Simulation summary

Formula; Symmetry; Case; Functional; Calculated band-gap energy [eV]
Sr₃BaPo₄; Pm3̄m, no. 221; -; hybrid DFT (HSE06); 2.18
SnPb₂STe₂; P3m1, no. 156; (112̄0)-oriented surface, slab thickness = 8.8 Å; DFT (r2SCAN); 1.19
SnCuZr; P6₃mc, no. 186; (112̄0)-oriented surface, slab thickness = 6.6 Å; hybrid DFT (HSE06); 0.00
AuIr₂Si₂; I4/mmm, no. 139; (101)-oriented surface, slab thickness = 10.4 Å; HISS+SOC; 0.00
TaVC₂; C2/m, no. 12; (100)-oriented surface, slab thickness = 6.5 Å; DFT (r2SCAN); 0.00
AuAgFr₂Cl₆; I4/mmm, no. 139; (100)-oriented surface, slab thickness = 14.5 Å; hybrid DFT (HSE06); 2.18
NbSeS; Cm, no. 8; -; r²SCAN+D3(BJ); 0.00
SiGe₃O₈; P4̄, no. 81; -; hybrid DFT (HSE06); 6.22